Simulation summary

| Compound | Symmetry | Functional | Result |
|---|---|---|---|
| CuRb2TaTe4 | Fddd | r2SCAN+rVV10 | ΔE_hull 7 meV atom⁻¹; E_coh per atom 3.76 eV atom⁻¹; density 5.33 g/cm^3; formation energy with SOC -0.742 eV atom⁻¹ |
| CuRh5W4 | Pmmm | r²SCAN | width of the energy range where the principal components of Re ε differ in sign 0.00 eV; interband ε2 averaged over 800–2500 nm 48 |
| Ba2O6Pu | C2/m | r²SCAN | formation energy per atom -2.60 eV atom⁻¹ |
| Mn6Nb5Ti | Immm | r²SCAN | interband ε2 averaged over 800–2500 nm 17 |
| InNiRhZn | F-43m | r²SCAN | magnetization 0.045 T; spin polarization at the Fermi level 18 % |
| B3Fe10Ga | Fm-3m | r²SCAN | net magnetic moment μ 1.68 μB/atom |
| AgMgPdSn | F-43m | r²SCAN | calculated Eg^SOC 0.00 eV |
| Ag2Br2F | Pnma | r²SCAN | ωp 1.80 eV; root-mean-square Fermi velocity 1.96 ×10⁵ m/s; ρ·λ 36.7 ×10⁻¹⁶ Ω m²; lowest Drude plasma frequency 0.92 eV; maximum plasma energy ħω_p 2.41 eV; product of resistivity and electron mean free path along the most favourable axis 26.7 ×10⁻¹⁶ Ω m² |
| Ca4Ag2Au5 | P2/m | r²SCAN | worst-axis resistivity scaling figure of merit ρ0 × λ 21.8 ×10⁻¹⁶ Ω m² |
| Br6Cl2FeLi6 | I4/mmm | r2SCAN+U | net magnetic moment μ 0.00 μB/atom |
| ClF6K3Re | P4/mbm | r²SCAN | shortest Re–F distance 1.96 Å; shortest K–F distance 2.86 Å; shortest K–Cl distance 3.00 Å |
| Ho3InS6 | Pnnm | r2SCAN shifted to the HSE06 gap | zero-frequency electronic refractive index 2.67; electronic contribution to the dielectric constant 7.12; real part of the complex refractive index at 589 nm 2.88; Δn (long-wavelength limit) 0.085; birefringence value (Δn) at λ = 589 nm 0.140; lowest photon energy with direct absorption coefficient α_dir ≥ 1 μm⁻¹ 2.45 eV |
| S4UY | C2/m | r2SCAN+rVV10 | absolute value of the spin moment μS at the U site (SOC included) 1.08 μB |
| Mo(O2)F5 | Immm | r2SCAN+rVV10 | density 3.07 g/cm^3 |
| PtS3Y4 | Cmmm | r²SCAN | interband part of Im ε(ω) at a photon energy of 3 eV 4.8; interband part of Im ε(ω) at a photon energy of 5 eV 5.4 |
| Ti4Mo5 | C2/m | r²SCAN | unscreened Drude plasma frequency ħω_p 3.77 eV; smallest eigenvalue of the unscreened plasma frequency tensor 3.52 eV; lowest plasmon frequency 10.68 eV; localized surface plasmon resonance quality factor −ε1/ε2 at 633 nm 0.04; percentage of solar radiation absorbed by an opaque slab 36 %; visible light transmittance of a 10 nm film 16 % |
| MnNi6Sn | P-6m2 | r²SCAN | number of electrons in occupied 5p states per Sn atom 3.2; occupied Sn 5p band centre relative to EF -4.70 eV |
| Ir5PdTi6 | C2/m | r²SCAN | calculated Eg^SOC 0.00 eV |
| As2Cs2CuK3 | P63/mmc | r2SCAN+rVV10 | shortest Cu–As distance 2.30 Å; shortest K–Cu distance 3.33 Å; shortest K–As distance 3.35 Å; shortest Cs–As distance 3.73 Å |
| CaScRuO6 | P-31c | r²SCAN | slope of ln(magnetic moment) vs. ln(volume) 0.27; bulk modulus under hydrostatic loading 90.3 GPa |
| Rb3IBrF | C2/m | r2SCAN+rVV10 | shortest Rb–F distance 2.67 Å; shortest Rb–Br distance 3.48 Å; shortest Rb–I distance 3.65 Å |
| Au4Ga3La2Sb | P-4m2 | r²SCAN | La 5d contribution to N(EF) in states per eV per La atom 0.70; La 4f contribution to N(EF) in states per eV per La atom 0.10; Au 5d contribution to N(EF) in states per eV per Au atom 0.11; Ga 4s contribution to N(EF) in states per eV per Ga atom 0.073; Ga 4p contribution to N(EF) in states per eV per Ga atom 0.41; Sb 5s contribution to N(EF) in states per eV per Sb atom 0.050 |
| Al23Ni6Y4 | C2/m | r²SCAN | ωp 3.04 eV; root-mean-square Fermi velocity 4.73 ×10⁵ m/s; ρ·λ 26.9 ×10⁻¹⁶ Ω m²; lowest Drude plasma frequency 2.24 eV; maximum plasma energy ħω_p 4.00 eV; product of resistivity and electron mean free path along the most favourable axis 16.6 ×10⁻¹⁶ Ω m² |
| Au4Ba2In3Zn | P-4m2 | r²SCAN | width of the energy range where the principal components of Re ε differ in sign 0.00 eV; interband ε2 averaged over 800–2500 nm 32 |